| Compound | System | Functional | Remark | Quadrupole coupling C_Q of ¹⁷O [MHz] | Field-gradient asymmetry η |
|---|---|---|---|---|---|
| amorphous InGaO_x (In/Ga = 2/1) | O atom (bonded to 3 In; 3.80 Å from the defect) at interstitial H (charge -1; as a hydroxyl; nearest metals In at 2.8 Å, In at 2.8 Å, In at 3.0 Å, In at 3.0 Å and In at 3.2 Å) | DFT-r2SCAN | such values missed their lab check; a learned potential made the glass; metals trap two of the electrons, and in HSE06 such forms are almost never as stable as charge +1; includes a lasting rearrangement of the glass | 4.33 | 0.72 |